Simulation summary

Within LAK on r²SCAN geometries, an O atom (bonded to 3 In and 1 Ga; 1.71 Å from the defect) at an O vacancy (charge +2; the missing O was bonded to 2 In and 1 Ga; nearest metals In at 2.0 Å, In at 2.1 Å, Ga at 2.4 Å, In at 2.9 Å and Ga at 3.4 Å) in amorphous In-Ga oxide (In:Ga = 2:1) (remark: such values missed their lab check; a learned potential made the glass; includes a lasting rearrangement of the glass; the sign means little, as η is near 1) is found to have a C_Q (e²qQ/h) of ¹⁷O of -1.40 MHz.

Within r²SCAN, an O atom (bonded to 4 In at 2.11 to 2.33 Å) in amorphous InGaZnO_x (In/Ga/Zn molar ratio 2/3/1) (melt-quench model no. 7, without defects) (remark: such values missed their lab check; a learned potential made the glass) is found to have a C_Q (e²qQ/h) of ¹⁷O of -1.65 MHz and a quadrupolar asymmetry parameter η$_Q$ of 0.64.

An O atom (bonded to 1 Ga and 2 Zn at 1.81 to 2.02 Å) in amorphous Ga-Zn oxide (Ga:Zn = 1:1) (defect-free, quenched sample 3) was studied in r²SCAN (remark: such values missed their lab check; a learned potential made the glass), where its C_Q (e²qQ/h) of ¹⁷O equals 3.36 MHz and its quadrupolar asymmetry parameter η$_Q$ equals 0.72.

An O atom (bonded to 3 Ga at 1.86 to 1.90 Å) (the 3rd highest in coupling of 3 such) in amorphous Ga-Zn oxide (Ga:Zn = 5:1) (defect-free, quenched sample 7) was studied in r²SCAN (remark: such values missed their lab check; a learned potential made the glass), where its C_Q (e²qQ/h) of ¹⁷O equals 5.61 MHz and its quadrupolar asymmetry parameter η$_Q$ equals 0.06.

An O atom (bonded to 1 In and 2 Ga; 2.67 Å from the defect) at interstitial H (charge -1; as H on metal; nearest metals In at 1.8 Å, In at 2.0 Å, Ga at 2.8 Å, Ga at 2.8 Å and In at 3.2 Å) in amorphous In-Ga oxide (In:Ga = 1:5) was studied in HSE06 on r²SCAN geometries (remark: such values missed their lab check; a learned potential made the glass; usually not the lowest form at this charge; includes a lasting rearrangement of the glass), where its C_Q (e²qQ/h) of ¹⁷O equals 3.75 MHz.

Within HSE06 on r²SCAN geometries, an O atom (bonded to 1 In and 2 Ga; 3.06 Å from the defect) at an O vacancy holding one H (charge -1; as H on metal; the missing O was bonded to 2 In and 1 Ga; nearest metals In at 1.6 Å, Ga at 1.8 Å, In at 2.5 Å, Ga at 3.1 Å and Ga at 3.3 Å) in a-In-Ga-O (cation ratio In:Ga = 1:2) (remark: such values missed their lab check; a learned potential made the glass; metals trap two of the electrons, and in HSE06 such forms are almost never as stable as charge +1) is found to have a C_Q (e²qQ/h) of ¹⁷O of 5.72 MHz.

Within HSE06 on r²SCAN geometries, an O atom (bonded to 3 In and 1 Zn; 3.81 Å from the defect) at interstitial H (charge -1; as H on metal; nearest metals Zn at 1.8 Å, In at 1.9 Å, Zn at 2.3 Å, Zn at 2.9 Å and In at 3.5 Å) in a-In-Zn-O (cation ratio In:Zn = 2:1) (remark: such values missed their lab check; a learned potential made the glass; usually not the lowest form at this charge; the sign means little, as η is near 1) is found to have a C_Q (e²qQ/h) of ¹⁷O of 3.09 MHz.

An O atom (bonded to 2 In and 1 Zn; to 2 In and 2 Zn without the defect; 2.70 Å from the defect) at an O vacancy (charge 0; the missing O was bonded to 1 In, 1 Ga and 2 Zn; nearest metals Ga at 1.7 Å, Zn at 2.0 Å, In at 2.4 Å, Zn at 2.5 Å and Ga at 3.2 Å) in amorphous InGaZnO_x (In/Ga/Zn molar ratio 3/2/1) was studied in LAK on r²SCAN geometries (remark: such values missed their lab check; a learned potential made the glass), where its C_Q (e²qQ/h) of ¹⁷O equals 4.72 MHz.

An O atom (bonded to 2 In and 2 Zn at 2.00 to 2.30 Å) in amorphous InGaZnO_x (In/Ga/Zn molar ratio 1/2/1) (melt-quench model no. 6, without defects) was studied in HSE06 on r²SCAN geometries (remark: such values missed their lab check; a learned potential made the glass), where its C_Q (e²qQ/h) of ¹⁷O equals 1.77 MHz.

An O atom (bonded to 3 In; 1.93 Å from the defect) at interstitial H (charge -1; as a hydroxyl; nearest metals In at 2.4 Å, Ga at 2.6 Å, In at 2.6 Å, In at 2.7 Å and In at 2.8 Å) in a-In-Ga-O (cation ratio In:Ga = 3:1) was studied in HSE06 on r²SCAN geometries (remark: such values missed their lab check; a learned potential made the glass; it may ionize in a larger cell; metals trap two of the electrons, and in HSE06 such forms are almost never as stable as charge +1), where its C_Q (e²qQ/h) of ¹⁷O equals 5.02 MHz.

An O atom (bonded to 1 In, 1 Ga and 1 Zn; 2.51 Å from the defect) at an O vacancy holding one H (charge -1; as H on metal; the missing O was bonded to 1 In, 1 Ga and 1 Zn; nearest metals Ga at 1.6 Å, In at 1.9 Å, Zn at 1.9 Å, Ga at 3.2 Å and In at 3.5 Å) in a-InGaZnO$_4$ obtained at a quenching rate of 3 K ps⁻¹ was studied in LAK on r²SCAN geometries (remark: such values missed their lab check; a learned potential made the glass; metals trap two of the electrons, and in HSE06 such forms are almost never as stable as charge +1; includes a lasting rearrangement of the glass; the sign means little, as η is near 1), where its C_Q (e²qQ/h) of ¹⁷O equals -3.22 MHz.

An O atom (bonded to 1 In and 3 Zn; 2.86 Å from the defect) at an O vacancy with one H 2.4 Å away (charge -1; as H on metal; the missing O was bonded to 1 In and 2 Zn; the metals nearest to the vacant site are Zn at 1.5 Å, Zn at 1.6 Å, In at 2.4 Å, Zn at 2.8 Å and Zn at 2.9 Å) in amorphous In-Ga-Zn oxide (In:Ga:Zn = 5:1:6) was studied in LAK on r²SCAN geometries (remark: such values missed their lab check; a learned potential made the glass; it may ionize in a larger cell; metals trap two of the electrons, and in HSE06 such forms are almost never as stable as charge +1), where its C_Q (e²qQ/h) of ¹⁷O equals 0.76 MHz.

An O atom (bonded to 1 In and 2 Ga; 3.34 Å from the defect) at interstitial H (charge -1; as H on metal; nearest metals Ga at 1.5 Å, Ga at 2.6 Å, Ga at 2.6 Å, In at 2.9 Å and Zn at 3.2 Å) in amorphous In-Ga-Zn oxide (In:Ga:Zn = 1:4:1) was studied in r²SCAN (remark: such values missed their lab check; a learned potential made the glass; usually not the lowest form at this charge; includes a lasting rearrangement of the glass), where its C_Q (e²qQ/h) of ¹⁷O equals 3.49 MHz and its quadrupolar asymmetry parameter η$_Q$ equals 0.58.

An O atom (bonded to 4 In; 3.79 Å from the defect) at interstitial H (charge -1; as a hydroxyl; nearest metals In at 2.6 Å, In at 2.6 Å, In at 2.7 Å, Ga at 3.1 Å and In at 3.1 Å) in amorphous InGaZnO_x (In/Ga/Zn molar ratio 4/1/1) was studied in r²SCAN (remark: such values missed their lab check; a learned potential made the glass; metals trap two of the electrons, and in HSE06 such forms are almost never as stable as charge +1; includes a lasting rearrangement of the glass), where its C_Q (e²qQ/h) of ¹⁷O equals 1.18 MHz and its quadrupolar asymmetry parameter η$_Q$ equals 0.33.

An O atom (bonded to 2 In, 1 Ga and 1 Zn; 2.38 Å from the defect) at an O vacancy with one H 2.8 Å away (charge -1; as H on metal; the missing O was bonded to 3 In; the metals nearest to the vacant site are In at 1.6 Å, In at 1.8 Å, In at 2.3 Å, In at 3.2 Å and Ga at 3.6 Å) in amorphous In-Ga-Zn oxide (In:Ga:Zn = 3:1:1) was studied in HSE06 on r²SCAN geometries (remark: such values missed their lab check; a learned potential made the glass; it may ionize in a larger cell; metals trap two of the electrons, and in HSE06 such forms are almost never as stable as charge +1), where its C_Q (e²qQ/h) of ¹⁷O equals -2.72 MHz.

Within HSE06 on r²SCAN geometries, an O atom (bonded to 2 Ga and 2 Zn; 3.84 Å from the defect) at interstitial H (charge -1; as H on metal; nearest metals Ga at 1.6 Å, Zn at 2.5 Å, Zn at 3.0 Å, Zn at 3.1 Å and Zn at 3.2 Å) in a-Ga-Zn-O (cation ratio Ga:Zn = 2:1) (remark: such values missed their lab check; a learned potential made the glass; usually not the lowest form at this charge) is found to have a C_Q (e²qQ/h) of ¹⁷O of 4.23 MHz.

An O atom (bonded to 3 In and 1 Zn at 2.18 to 2.24 Å) in a-In-Zn-O (cation ratio In:Zn = 1:5) (melt-quench model no. 3, without defects) was studied in r²SCAN (remark: such values missed their lab check; a learned potential made the glass), where its C_Q (e²qQ/h) of ¹⁷O equals -1.17 MHz and its quadrupolar asymmetry parameter η$_Q$ equals 0.58.

An O atom (neighbours Ga at 1.94 Å (which has 4 O), Zn at 1.98 Å (4 O), Ga at 1.99 Å (6 O); 2.19 Å from the defect) at an O vacancy (charge 0; the missing O was bonded to 3 Ga; nearest metals Ga at 1.6 Å, Ga at 2.5 Å, Zn at 2.6 Å, Ga at 2.6 Å and Ga at 3.3 Å) in amorphous InGaZnO_x (In/Ga/Zn molar ratio 1/3/2) was studied in HSE06 on r²SCAN geometries (remark: such values missed their lab check; a learned potential made the glass), where its C_Q (e²qQ/h) of ¹⁷O equals -3.91 MHz and its quadrupolar asymmetry parameter η$_Q$ equals 0.39.

An O atom (bonded to 2 In and 2 Zn; 3.94 Å from the defect) at an O vacancy holding two H (charge +2; as one H on metal and a hydroxyl; the missing O was bonded to 2 In, 1 Ga and 1 Zn; nearest metals In at 2.2 Å, Zn at 2.2 Å, In at 2.3 Å, Ga at 2.3 Å and In at 3.4 Å) in amorphous InGaZnO_x (In/Ga/Zn molar ratio 5/1/3) was studied in r²SCAN (remark: such values missed their lab check; a learned potential made the glass), where its C_Q (e²qQ/h) of ¹⁷O equals -2.13 MHz and its quadrupolar asymmetry parameter η$_Q$ equals 0.60.

Within LAK on r²SCAN geometries, an O atom (bonded to 2 Ga and 1 Zn; 3.29 Å from the defect) at interstitial H (charge +1; as a hydroxyl; nearest metals Ga at 2.5 Å, Zn at 2.5 Å, Zn at 2.8 Å, Ga at 3.0 Å and Zn at 3.3 Å) in a-Ga-Zn-O (cation ratio Ga:Zn = 1:2) (remark: such values missed their lab check; a learned potential made the glass; includes a lasting rearrangement of the glass) is found to have a C_Q (e²qQ/h) of ¹⁷O of 4.61 MHz.

An O atom (bonded to 2 In and 2 Ga; 2.37 Å from the defect) at interstitial H (charge -1; as H on metal; nearest metals Zn at 1.7 Å, Ga at 1.8 Å, In at 2.6 Å, Ga at 3.0 Å and Zn at 3.0 Å) in amorphous InGaZnO_x (In/Ga/Zn molar ratio 2/1/3) was studied in r²SCAN (remark: such values missed their lab check; a learned potential made the glass; usually not the lowest form at this charge; the sign means little, as η is near 1), where its C_Q (e²qQ/h) of ¹⁷O equals -2.77 MHz and its quadrupolar asymmetry parameter η$_Q$ equals 1.

An O atom (bonded to 1 In and 2 Ga; 1.54 Å from the defect) at interstitial H (charge -1; as a hydroxyl; nearest metals Ga at 2.3 Å, In at 2.6 Å, In at 2.7 Å, Ga at 2.7 Å and Ga at 2.7 Å) in a-In-Ga-O (cation ratio In:Ga = 1:1) was studied in r²SCAN (remark: such values missed their lab check; a learned potential made the glass; metals trap two of the electrons, and in HSE06 such forms are almost never as stable as charge +1; includes a lasting rearrangement of the glass), where its C_Q (e²qQ/h) of ¹⁷O equals 4.45 MHz and its quadrupolar asymmetry parameter η$_Q$ equals 0.35.

Within HSE06 on r²SCAN geometries, an O atom (bonded to 1 In and 3 Zn; 3.13 Å from the defect) at an O vacancy holding two H (charge +2; as one H on metal and a hydroxyl; the missing O was bonded to 2 In and 1 Zn; nearest metals Zn at 1.9 Å, In at 2.3 Å, In at 2.5 Å, Zn at 2.7 Å and In at 3.4 Å) in a-In-Zn-O (cation ratio In:Zn = 5:1) (remark: such values missed their lab check; a learned potential made the glass) is found to have a C_Q (e²qQ/h) of ¹⁷O of -0.41 MHz.

An O atom (bonded to 3 Ga; 2.30 Å from the defect) at an O vacancy holding two H (charge 0; as two H on metals; the missing O was bonded to 3 Ga; nearest metals Ga at 1.7 Å, Ga at 2.1 Å, Ga at 2.9 Å, Ga at 3.2 Å and Ga at 3.5 Å) in glassy Ga$_2$O$_3$ was studied in HSE06 on r²SCAN geometries (remark: such values missed their lab check; a learned potential made the glass), where its C_Q (e²qQ/h) of ¹⁷O equals 5.63 MHz.

An O atom (bonded to 2 In and 1 Ga; 2.81 Å from the defect) at an O vacancy holding two H (charge +2; as one H on metal and a hydroxyl; the missing O was bonded to 2 Ga and 1 Zn; nearest metals Ga at 1.8 Å, Zn at 1.9 Å, Ga at 2.8 Å, Ga at 3.2 Å and In at 3.5 Å) in amorphous InGaZnO_x (In/Ga/Zn molar ratio 10/1/1) was studied in r²SCAN (remark: such values missed their lab check; a learned potential made the glass), where its C_Q (e²qQ/h) of ¹⁷O equals 3.79 MHz and its quadrupolar asymmetry parameter η$_Q$ equals 0.71.

Within r²SCAN, an O atom (bonded to 4 Zn at 1.93 to 2.04 Å) in a-In-Zn-O (cation ratio In:Zn = 1:3) (melt-quench model no. 5, without defects) (remark: such values missed their lab check; a learned potential made the glass) is found to have a C_Q (e²qQ/h) of ¹⁷O of -1.81 MHz and a quadrupolar asymmetry parameter η$_Q$ of 0.09.

An O atom (bonded to 1 Ga and 3 Zn; 3.80 Å from the defect) at an O vacancy (charge +2; the missing O was bonded to 1 Ga and 2 Zn; nearest metals Zn at 2.3 Å, Zn at 2.4 Å, Ga at 2.5 Å, Zn at 2.9 Å and Ga at 3.0 Å) in amorphous InGaZnO_x (In/Ga/Zn molar ratio 1/3/6) was studied in r²SCAN (remark: such values missed their lab check; a learned potential made the glass), where its C_Q (e²qQ/h) of ¹⁷O equals -2.53 MHz and its quadrupolar asymmetry parameter η$_Q$ equals 0.86.

Within r²SCAN, an O atom (bonded to 2 In and 2 Zn at 1.90 to 2.43 Å) in a-In-Zn-O (cation ratio In:Zn = 1:2) (melt-quench model no. 3, without defects) (remark: such values missed their lab check; a learned potential made the glass) is found to have a C_Q (e²qQ/h) of ¹⁷O of -1.48 MHz and a quadrupolar asymmetry parameter η$_Q$ of 0.58.

Within HSE06 on r²SCAN geometries, an O atom (bonded to 1 In, 1 Ga and 2 Zn; to 1 In, 1 Ga and 1 Zn without the defect; 2.58 Å from the defect) at an O vacancy holding two H (charge 0; as two H on metals; the missing O was bonded to 1 Ga and 2 Zn; nearest metals Ga at 1.9 Å, Zn at 1.9 Å, Zn at 2.1 Å, Zn at 3.1 Å and Ga at 3.3 Å) in amorphous InGaZnO_x (In/Ga/Zn molar ratio 1/1/2) (remark: such values missed their lab check; a learned potential made the glass) is found to have a C_Q (e²qQ/h) of ¹⁷O of 4.19 MHz.